Simulation summary

Within PBEsol+SOC, EuAg4In8 (C2/m) is found to have a density of states N(E) averaged over approximately EF ± 0.4 eV of 0.600 states/eV per atom, a largest single-site spin moment (m_max) of 6.549 μB and a highest atom-resolved orbital moment mL in absolute value of 0.237 μB.
Within HSE, V3SnO8 (P2) is found to have a density of states N(E) averaged over approximately EF ± 0.4 eV of 0.001 states/eV per atom and a largest single-site spin moment (m_max) of 0.893 μB.
Within r²SCAN, Sc2HfZr3Zn6 (I4mm) is found to have a density of states N(E) averaged over approximately EF ± 0.4 eV of 0.651 states/eV per atom and an energy relative to the composition-weighted average of ScZr2Zn3 and ScHf2Zn3 in their P4/mmm forms of -0.174 meV atom⁻¹.
Within r²SCAN, a neutral Fe antisite on the Ti site (site 2 of 2) in Ti3FeS6 (P-31c) (40-atom supercell) is found to have a density of states N(E) averaged over approximately EF ± 0.4 eV of 0.462 states/eV per atom, a spin polarisation of the electronic states near the Fermi level of -46.97 %, a total spin magnetic moment of the cell of 19.76 μB and a largest single-site spin moment (m_max) of 3.530 μB.
Within r2SCAN+SOC, a neutral vacant Cu site (site 3 of 3) in Sr2Cu4GeAs3 (P-4m2) (30-atom supercell) is found to have a density of states N(E) averaged over approximately EF ± 0.4 eV of 0.331 states/eV per atom.
Within HSE, TlSe-type InGaSe2 (I4/mcm) is found to have a density of states N(E) averaged over approximately EF ± 0.4 eV of 0.103 states/eV per atom.
Within GGA-PBEsol, P substituting for N (site 1 of 2) in Zr7C3N4 (C2/m) (1 in 12) is found to have a density of states N(E) averaged over approximately EF ± 0.4 eV of 0.264 states/eV per atom.
Within r2SCAN+D3(BJ)-ATM, a neutral vacant Pt site in Ba2Pt6GaGe (R-3m) (30-atom supercell) is found to have a density of states N(E) averaged over approximately EF ± 0.4 eV of 0.351 states/eV per atom.
Al replacing Ge (next to 3 Ir and 6 Mg) in MgIrGe (P-62m) (on 1 of 9 sublattice sites) was studied in MS-PBEl, where its density of states N(E) averaged over approximately EF ± 0.4 eV equals 0.331 states/eV per atom.
Within r²SCAN, Zn substituting for Si in Ir2Si (Pnma) (1 in 8) is found to have a density of states N(E) averaged over approximately EF ± 0.4 eV of 0.445 states/eV per atom.
In5GaTe4Se2 (P3m1) was studied in r2SCAN+SOC, where its density of states N(E) averaged over approximately EF ± 0.4 eV equals 0.409 states/eV per atom.
A neutral W-on-Ta antisite in TaWGeSi3 (P4mm) (24-atom cell) was studied in GGA-PBEsol, where its density of states N(E) averaged over approximately EF ± 0.4 eV equals 0.241 states/eV per atom.
Within r²SCAN, Zn replacing Mn in Heusler MnFe2Si (dopant: Zn, 12.5%) (remark: doubtful) is found to have a density of states N(E) averaged over approximately EF ± 0.4 eV of 0.551 states/eV per atom, a spin polarisation of the electronic states near the Fermi level of 69.57 %, a total spin magnetic moment of the cell of 19.01 μB and a largest single-site spin moment (m_max) of 2.947 μB.
Within r²SCAN, IrGa4Al (I4/mcm) is found to have a density of states N(E) averaged over approximately EF ± 0.4 eV of 0.339 states/eV per atom, a Hill-averaged shear modulus GH of 35.07 GPa, a Hill-averaged Young's modulus of 95.15 GPa, an elastic stiffness c11 of 171.5 GPa, an elastic stiffness c12 of 49.27 GPa and an elastic stiffness c13 of 83.83 GPa.
Within r2SCAN+rVV10, Sb replacing Cr in alpha-TiCr2 (on 1 of 16 sublattice sites) is found to have a density of states N(E) averaged over approximately EF ± 0.4 eV of 0.731 states/eV per atom.
Within WC, P replacing Ge (next to 4 Ge) in SnGe3 (R3m) (dopant: P, 8.33%) is found to have a density of states N(E) averaged over approximately EF ± 0.4 eV of 0.185 states/eV per atom.